Calculated properties

When a Te_{Sb} center in Ga3PAsSb (P3m1) (1/4 substitution) is calculated with GGA-PBE, the density of states within about 0.4 eV of the Fermi level is 0.144 states/eV per atom.